{"formula": "AuRb2Fr3Sb2", "sg": "R-3m", "xc": "r2SCAN meta-GGA", "r2SCAN gap without the coupling [eV]": 1.19}